| Formula | Space group | Case | Functional | Result |
|---|---|---|---|---|
| rhombohedral Ba2BiTaO6 | R-3 | -1.5% biaxial strain in the (10-10) plane | CHGNet 0.3.0 (machine-learned potential) | energy relative to the unstrained cell 2.020 meV/atom; mean in-plane stress, positive in tension -1.789 GPa |
| monoclinic La3Ga2Al2Cl | Cm | +1.6% uniaxial strain along [010] | PBEsol | lattice constant a 11.29 Å; lattice constant b 11.73 Å; lattice constant c 8.042 Å; density 5.641 g/cm³; mean distance to the nearest neighbour 2.780 Å; shortest distance from Cl to its first shell of neighbours 2.822 Å |